| crystal | symmetry | system | functional | volume per atom [Å3/atom] |
|---|---|---|---|---|
| Ta6MoW4Ir | Imm2 | - | SevenNet-l3i5 (machine-learned potential) | 16.9 |
| C54 RuAl2 | - | (001) biaxial strain, ε = +1% | PET-OMAD-S (machine-learned potential) | 13.9 |
| Cu2In2O2SSe | P4mm | - | r2SCAN+D3(BJ) | 15.2 |
| Nb2VCr2N5 | R3m | - | MACE-MPA-0 (machine-learned potential) | 9.4 |